Si-N bond breaking by H2O in the water-solvated SiF3-N(CH3)2 cluster model of SiCN, +3 explicit H2O, pure H2O, associative | ωB97M-V/C-PCM//B3LYP-D4 (remark: this method missed its lab check; in ωB97M-V/SMD it lies below a neighboring minimum, so is no barrier from that side) | Gibbs free energy of TS3 (2 H transfers) relative to the separated reactants at 25 °C 33.1 kJ/mol
amorphous In-Ga-Zn oxide (In:Ga:Zn = 1:3:6), O atom (bonded to 1 In and 3 Zn; 2.87 Å from the defect) at an O vacancy (charge +2; the missing O was bonded to 2 Ga and 1 Zn; nearest metals Ga at 2.0 Å, Zn at 2.5 Å, Zn at 3.1 Å, Ga at 3.2 Å and Zn at 3.4 Å) | HSE06 on r2SCAN geometries (remark: such values missed their lab check; a learned potential made the glass; includes a lasting rearrangement of the glass) | ¹⁷O quadrupolar coupling constant C_Q -1.95 MHz
interstitial O in amorphous In-Zn oxide (In:Zn = 5:1), at a site where it rests at charge 0 as a peroxide ion, with O bonded to Zn at 1.98 Å, Zn at 2.05 Å, In at 2.22 Å, and O bonded to Zn at 2.01 Å, In at 2.42 Å, In at 2.44 Å | hybrid DFT (HSE06) (remark: a learned potential made the glass; not checked against measurements, and a related check on crystals missed; a single hole may be bound too weakly; one site in one model; includes a lasting rearrangement of the glass; a lower form of another sort isn't counted) | effective correlation energy U -1.19 eV
gas-phase proton-transfer reaction IrF5I + HI → IrF4I2 + HF | PW6B95-D3(BJ)//ωB97X-D3(BJ) (remark: the same calculation in ωB97M-V missed its lab check on activation energies; strong spin-orbit coupling is left out) | quartet-path TS enthalpy at 298 K, elementary step 2 of 2, from separated reactants -67.9 kJ/mol
m-zirconium dioxide, complex of a C-for-O substitution and a Ge-for-Zr substitution, q = +4, 3-coordinate O site, point group C1 | DFT (r2SCAN) | average distance between the defect C atom and 2 neighboring O atoms 1.270 Å | net spin magnetic moment 0 Bohr magnetons
outward F diffusion at stepped Rh(211), F areal density 1.4 nm⁻², from the energetically preferred site 2.15–4.3 Å below the surface to that in the top 2.15 Å | BEEF-vdW on rescaled rev-vdW-DF2 geometries (remark: not checked against measurements; metastable, as a structure with a displaced host atom lies lower; the saddle leads to a state with a displaced host atom; not the effective barrier, as the route passes a lower minimum that would trap the atom) | ETS − EIS without zero-point energy 0.13 eV
diamond (carbon), substitutional Mo impurity, charge state +2, Mo relaxed off-center | PBEsol (partly with r2SCAN force constants) + T-matrix (remark: not checked against measurements; from a small supercell, whose images affect the defect strongly) | lowest resonant phonon-scattering frequency, sharp or broad, from the scattering phase shifts 7.3 THz
hydroxylated hexagonal La2O3(0001) with 10.0 × 10¹⁴ OH per cm², band of the O-H stretch of weakly hydrogen-bonded OH bonded to three La (the higher in wavenumber of 2 such; 2 modes per cell) at the reacting site after the step O-H* + HfCl4 → O-HfCl3* + HCl, in-plane cell area of 1.2 nm² | rev-vdW-DF2 (remark: such values missed their lab check in r2SCAN+rVV10; one of several forms of this termination; the product may have lower forms) | intensity-weighted harmonic frequency ΣI_iω_i/ΣI_i 3630 cm^-1
AlP (F-43m) with Te on 3.12% of the P sites (7.6×10²⁰ cm⁻³), periodic array of neutral dopants, at the undoped r2SCAN lattice, no spin-orbit coupling | LAK on r2SCAN geometries (remark: the same calculation in HSE06 missed its lab check; the Fermi level is uncertain) | Fermi energy measured from the top of the valence band 2.672 eV
α-quartz SiO2 (P3221), C on O's site next to P on Si's site, net spin 1 μB at charge 0 and 0 μB at charge -1 | DFT (r2SCAN) (remark: such energies were too low in their lab check) | vertical luminescence energy for conduction-band electron capture, initial defect charge 0 1.19 eV | vertical photoionization energy for electron emission from charge state -1 3.62 eV | vertical transition energy for radiative hole capture, initial charge state -1 2.98 eV | vertical photoionisation energy for hole release from charge state 0 5.41 eV
cubic zinc sulphide, La hopping between interstitial positions, path: the lowest for long-range travel, charge +3 | DD-r2SCAN (remark: not checked against measurements) | migration barrier Em 0.95 eV | migration volume (positive if pressure raises the barrier) 3.0 Å^3 | dE_m/dε for in-plane biaxial strain, (001) plane (ε > 0 in tension, min. over orientations) -19 meV/% | strain derivative of the migration barrier for biaxial strain in the (001) plane (tensile positive), maximum over orientations -6 meV/% | min. dE_m/dε over orientations (uniaxial stress ∥ [110], tensile ε > 0) -46 meV/% | largest (most positive) strain coefficient of the migration energy among orientations, under uniaxial tension along [110] 33 meV/%
surface reaction SiCl4* → SiCl3* + Cl* over CoSi(100) (Co/Si termination) at an iPr-amd coverage of 1.3 per nm², 1.56 nm² cell, iPr-amd: N,N'-diisopropylacetamidinate | RPBE//rev-vdW-DF2 (remark: any barrier to entering the layer is left out; DFT didn't follow the whole path) | transition-state energy relative to the gas-phase reactant 1.99 eV
Cu3Al (Pmmn), free-standing 1.47 nm thick (100) film, with the a axis shorter than b, 7 atomic layers, 300 K, current along [010] | DFT (r2SCAN) (remark: not checked against measurements) | width-normalized ballistic conductance 17.1 G₀/nm | specific ballistic conductance Gb/A 0.904 ×10¹⁵ S/m² | ballistic conductance per area normalized to the bulk value 0.960 | bulk-normalized conductivity (CRTA, same τ as bulk) 0.854
bare wurtzite ZnO(10-10), reaction SiH2Cl2 → SiH2Cl* + Cl* (dissociative adsorption), 1.34 nm² cell | HSE06-D3(BJ)//r2SCAN+rVV10 (remark: not checked against measurements) | reaction energy referenced to the separated reactants, for the most favorable site found -2.81 eV
SiHCl3 adsorbed on the clean GaAs(110) surface, coverage 0.74 per nm², reacted: split into SiHCl2 (on As) and Cl (on Ga), 1 Si-Cl bond opened | r2SCAN+rVV10 (remark: this method missed its lab check; other products may be lower) | adsorption energy of the reacted state relative to the gas-phase molecule (negative if exothermic) -1.12 eV
non-crystalline In–Ga–Zn oxide with [In]:[Ga]:[Zn] = 10:1:1, O atom (bonded to 3 In and 1 Ga; 2.80 Å from the defect) at an O vacancy (charge 0; the missing O was bonded to 3 In and 1 Ga; nearest metals Ga at 1.5 Å, In at 2.2 Å, In at 2.2 Å, In at 2.8 Å and In at 3.6 Å) | DFT (r2SCAN) (remark: such values missed their lab check; a learned potential made the glass; the structure isn't a minimum in HSE06; includes a lasting rearrangement of the glass) | ¹⁷O quadrupolar coupling constant C_Q 2.31 MHz | ηQ 0.68